Ir(111) with one fcc-bound O atom per four top-layer Ir atoms (2×2 periodicity), surface O atom (bonded to Ir, and to Si of the adsorbate; 0.8 Å above the adsorbate-free surface's top heavy atom) beside reacted SiCl4 (split into Cl3Si (on Ir and O) and Cl (on Ir)), areal coverage of 0.98 per square nanometer / r2SCAN+rVV10 (remark: other products may be lower) / bond distance R(O–Ir): 2.04 angstrom / O(surface)-Si(adsorbate) bond distance: 1.57 angstrom